Crystal; Symmetry; System; Theory; Remark; Result
tetragonal ordered Cd0.5Zn0.5Te; I-42d; -; LDA; -; formation energy -0.4 eV/atom
O3-NaCoO2; R-3m; -2% biaxial strain in the (0001) plane; PBEsol; -; volume 9 Å³/atom
rhombohedral Co1 Zn5; R32; -; r2SCAN; -; computed bandgap energy 0.0 eV
orthorhombic Cl2 Li5 N1; Immm; -; PBEsol; -; volume 15 Å³/atom
Ga3AlSbAs3; Pm; -; MS-PBEl; -; formation energy -0.3 eV/atom
cubic In1 Ir1 Mg1 Ti1; F-43m; -; PBEsol; doubtful; static dielectric constant 40
tetragonal ordered Cs0.25K0.75H; I4/mmm; under biaxial strain of +1.6% in the (001) plane; HISS; -; computed direct gap Eg,dir 3.991 eV
rhombohedral F6 Mn1 Tl1; R-3; fixed TlCoF6 cell; r²SCAN+rVV10; -; computed bandgap energy 0.0 eV